DFT results

Al substituting for Ga in BaPd3Ga2 (P6/mmm) (1 in 12) was studied in vdW-DF2, where its N(E) within ~0.4 eV of EF equals 0.341 states/eV per atom. Ir7NiSnGe3 (Cm) was studied in r²SCAN, where its mean bond length at the Ge site for 9-fold coordination equals 2.638 Å and its mean bond length at the Sn site for 9-fold coordination equals 2.699 Å. Zn_Al in rhombohedral perovskite AlLaO3 (1 of 14 replaced) was studied in GGA-PBEsol, where its ΔE_sub equals 6.44 eV. The (010) surface of Ag2SiTe3 (Cc) (6.6 Å film) was studied in HISS+SOC, where its E_vac − E_CBM equals 5.17 eV. Within SOGGA, the (010) surface of CaYO4 (Cm) (7.5 Å film) (remark: doubtful: it includes the strain energy of another functional's geometry) is found to have a γ_surf of 0.97 J/m^2. Within r2SCAN+SOC, Y6SiTe3Se2 (C2/m) is found to have a N(E) within ~0.4 eV of EF of 0.393 states/eV per atom. Within BEEF-vdW, the (110) surface of Au2AgZn (P4/mmm) (8.3 Å film) (remark: doubtful: it includes the strain energy of another functional's geometry) is found to have a γ_surf of 0.78 J/m^2. Within optB88-vdW, neutral Mg_i in ZnMg11Ba (C2/m) (52-atom supercell, elemental reference states) (remark: doubtful: it includes the strain energy of another functional's geometry) is found to have a ΔEf of 1.19 eV.